Calculated properties

According to DFT (r2SCAN), H-doped β-Ga<sub>2</sub>O<sub>3</sub> (C2/m, 2.78% of O sites substituted, 1.6×10²¹ cm⁻³) (periodic array of neutral dopants, site beside 3 Ga (1 of them tetrahedral), at the undoped r2SCAN lattice, lowest competing form, moved to the site beside 3 Ga (2 of them tetrahedral), site symmetry m) (remark: not checked against measurements) has an energy relative to the preferred form with site symmetry m of 0.16 eV, a mean nearest-neighbor distance of H of 1.958 Å, a shortest nearest-neighbor distance of H of 1.721 Å, a longest nearest-neighbor distance of H of 2.433 Å and a displacement of H from the lattice site of 0.29 Å.